Within GFN1-xTB (tight binding), orthorhombic In<sub>6</sub>PAs<sub>5</sub> (space group C222) (+1% biaxial strain in the (100) plane) is found to have a volume of 28 A^3/atom.
Within r²SCAN, rhombohedral TaCsF<sub>6</sub> (space group R-3m) is found to have a median optical transition energy of 13.09 eV.
cubic ScLiRb<sub>2</sub>H<sub>6</sub> (space group Fm-3m) was studied in r²SCAN, where its elastic Debye temperature θ<sub>D</sub> equals 332.3 K.
rhombohedral Ga<sub>6</sub>InSb<sub>7</sub> (space group R3m) was studied in PET-OMat-S (machine-learned potential), where its volume equals 31 A^3/atom.
FePt6Ni (space group P4/mmm) (+4.5% biaxial strain in the (001) plane) was studied in GGA-PBEsol, where its lattice strain perpendicular to the (001) planes equals -5.777 %.
Within HSE, monoclinic ZrHf<sub>2</sub>O (space group Cc) (-0.5% biaxial strain in the (001) plane) is found to have a calculated electronic band gap of 0.0 eV.
Within r²SCAN, tetragonal Ni<sub>2</sub>ZrSc<sub>3</sub> (space group P4/mmm) (on the lattice of Sc3ZrPd2) is found to have a ⟨d<sub>NN</sub>⟩ of 2.884 Å and an avg. NN distance at the Ni site (13 neighbors) of 2.980 Å.
Within HSE, Ba5Bi4 (space group Cmce) (at 0.5 GPa) is found to have a calculated lowest direct bandgap of 0.855 eV.
Au3Sn (space group Fm-3m) was studied in DFT-LDA, where its lowest optical phonon frequency at Γ (imaginary shown as negative) equals 92.45 cm^-1.
Within HSE, cubic Rh<sub>2</sub>MgS<sub>4</sub> (space group Fd-3m) is found to have a calculated electronic band gap of 2.2 eV.
tetragonal Al<sub>4</sub>Ni<sub>2</sub>CoTi (space group P4/mmm) was studied in HSE (remark: doubtful: it includes the strain energy of another functional's geometry), where its enthalpy of formation equals -0.5 eV atom⁻¹.
Within HSE03, tetragonal NiRuW<sub>2</sub> (space group P4/mmm) is found to have a calculated electronic band gap of 0.0 eV.
Within PET-OMAD-S+D3(BJ) (machine-learned potential), tetragonal ordered HgGe<sub>0.5</sub>Si<sub>0.5</sub>P<sub>2</sub> (space group I-4) is found to have a B<sub>0</sub> of 86 GPa.
Al<sub>2</sub>ZnO<sub>4</sub> spinel was studied in QSGW, where its calculated lowest direct bandgap equals 7.994 eV.
Within mTASK, W2Mo2Se3Te5 (space group Cm) (at 2 GPa) (remark: doubtful) is found to have a m<sub>e</sub>* of 0.76 m_e.
SnHg3S4 (space group P-43m) (+1% biaxial strain in the (001) plane) was studied in CAM-B3LYP+SOC, where its calculated lowest direct bandgap equals 4.101 eV.
tetragonal AlCo<sub>3</sub>W<sub>2</sub> (space group P4/mmm) was studied in DFT-LDA, where its DOS within ~0.2 eV of E<sub>F</sub> equals 0.503 states/eV per atom.
monoclinic ordered CsK<sub>0.5</sub>Rb<sub>0.5</sub>Te<sub>3</sub> (space group Cm) was studied in r²SCAN, where its volume equals 44 A^3/atom.
Within WC, rhombohedral AlLiS<sub>2</sub> (space group R-3m) is found to have a harmonic mean of the directional hole effective masses of 0.764 m_e.
Within GGA-PBEsol, In2Al3P3S3 (space group Pmm2) is found to have a volume of 23 A^3/atom.
trigonal GaCoSrO<sub>6</sub> (space group P-31c) was studied in r²SCAN, where its a-axis lattice constant equals 5.018 Å, its unit cell dimension c equals 10.72 Å, its ρ<sub>calc</sub> equals 4.436 g/cm^3 and its ⟨d<sub>NN</sub>⟩ equals 1.910 Å.
Within GGA-PBEsol, monoclinic ordered Cu<sub>2</sub>CdGeSe<sub>0.5</sub>S<sub>0.5</sub>Te<sub>3</sub> (space group Cm) is found to have a shortest center-to-vertex distance in the Se coordination polyhedron of 2.391 Å and a longest Se–X distance (X = first-shell neighbor) of 2.650 Å.
orthorhombic ordered NaSi<sub>0.75</sub>Ge<sub>0.25</sub> (space group Pmm2) (+1% biaxial strain in the (010) plane) was studied in PET-OMAD-S (machine-learned potential), where its strain-induced change in total energy equals 1.142 meV per atom and its mean in-plane stress σ<sub>∥</sub> (positive = tensile) equals 0.755 GPa.
Within HSE06+SOC, cubic MnRb<sub>2</sub>Cl<sub>6</sub> (space group Fm-3m) (spins parallel) is found to have a magnetic moment of 0.3 μ_B/atom.